Computed values

Task: estimate the DFT-HSE06 result for kyanite (Al2SiO5) in P-1 (-1.5% uniaxial strain along [010]).
Answer: theoretical energy gap 7.8 eV
Measurements on unstrained Al2SiO5 (kyanite, P-1) find a band gap of 9.4 eV (300 K, normal-incidence specular reflectance).

Q: What does MS2 give for GaSr4Si3 in Pmm2?
A: The N(E) within ~0.2 eV of E_F is 0.290 states/eV per atom.

Task: estimate the MACE-MPA-0 (machine-learned potential) result for Li2HgSiSe4 in I-42m.
Answer: frequency of the lowest Γ-point optical mode (negative values denote imaginary frequencies) 41.02 cm^-1

Task: estimate the DFT-PBEsol result for TaNb2SiGe5 in C2 ((001) biaxial strain, ε = +1.2%).
Answer: cell volume per atom 16 Å³ per atom

Task: estimate the MACE-MPA-0 (machine-learned potential) result for PtIrCu2Al6 in P3m1.
Answer: ΔE_f -0.6 eV per atom

Task: estimate the HSE06+D3 result for Ga2TeS in P-3m1 (-1.6% uniaxial strain along [1-100]).
Answer: theoretical lowest direct band-gap energy E_dir 0.633 eV, energy relative to the unstrained structure 1.508 meV/atom and tension-positive uniaxial stress -1.557 GPa

Task: estimate the DFT-r2SCAN result for Mn2VGe in P4/mmm (constrained to the VMn2Si lattice) (remark: doubtful).
Answer: N(E) within ~0.2 eV of E_F 0.458 states/eV per atom, ⟨v_F⟩ 2.947 10⁵ m/s, degree of spin polarisation around E_F -93.21 % and largest local magnetic moment (spin contribution) 0.918 μB

Task: estimate the TASK result for AuAgRb2Cs2P2 in C2 (+1.2% shear deformation between [010] and [100]).
Answer: theoretical lowest direct band-gap energy E_dir 1.847 eV

Q: What does LAK give for In2NbZr3C2 in P3m1?
A: The N(E) within ~0.2 eV of E_F is 0.334 states/eV per atom.

Task: estimate the PET-OMat-S (machine-learned potential) result for Ru2Sr2CP2 in C2/m.
Answer: ΔE_f -0.7 eV per atom

Task: estimate the rVV10 result for C36H22Br3N10 in P-1 (at 0.5 gigapascals).
Answer: largest local magnetic moment (spin contribution) 0.000 μB

Task: estimate the vdW-DF-C09 result for CaRb2Se2O8 in R-3m ((0001) biaxial strain, ε = -2.25%).
Answer: theoretical lowest direct band-gap energy E_dir 3.896 eV

Task: estimate the DFT-PBEsol result for AlSiO3 in P-31m.
Answer: frequency of the lowest Γ-point optical mode (negative values denote imaginary frequencies) 265.2 cm^-1, ε_∞ (isotropic average) 3.154, long-wavelength index of refraction (isotropic average) 1.776 and optical anisotropy Δn (n_e − n_o) 0.024

Q: What does AM05 give for Ag2NiCo in P-6m2 (remark: doubtful: it includes the strain energy of another functional's geometry)?
A: The ΔE_f is 0.4 eV per atom.

Task: estimate the PET-OMat-S (machine-learned potential) result for Pb6STe5 in C2/m.
Answer: cell volume per atom 34 Å³ per atom

Task: estimate the MACE-MPA-0 (machine-learned potential) result for Ni8RhV2 in C2/m.
Answer: cell volume per atom 12 Å³ per atom

Q: What does DFT-PBEsol give for W2NbTa in Pmmm?
A: The N(E) within ~0.2 eV of E_F is 0.692 states/eV per atom and the ⟨v_F⟩ is 6.796 10⁵ m/s.

Q: What does TPSSh give for Mg2SiS4 in P-3m1?
A: The photon energy at which the absorption coefficient reaches 10 μm⁻¹ is 4.977 eV, the power reflection coefficient at 589 nm is 15.19 %, the refractive index at 589 nm is 2.278, the extinction coefficient k at 589 nm is 0.000, the refractive index at 193 nm is 3.075 and the extinction coefficient k at 193 nm is 1.098.

Q: What does DFT-HSE06 give for Au7LaO12 in Im-3?
A: The theoretical energy gap is 0.0 eV.

Task: estimate the MACE-MPA-0 (machine-learned potential) result for Zn3AsCl2Br in Pm.
Answer: bulk modulus B_0 23 GPa

Task: estimate the DFT-PBEsol result for Na2SiS3 in C2/m.
Answer: average electron effective mass 0.72 m0

Q: What does DFT-PBEsol give for Sc2AsS in R-3m?
A: The cell volume per atom is 18 Å³ per atom.

Task: estimate the MGGAC result for Al4CO4 in Cmc21 (+4.5% shear deformation between [010] and [100]).
Answer: median of the energy distribution of optical transitions 10.37 eV

Q: What does WC give for Nb2CaSrO6 in Pmn21 (+1.5% uniaxial deformation along [010])?
A: The N(E) within ~0.4 eV of E_F is 0.300 states/eV per atom.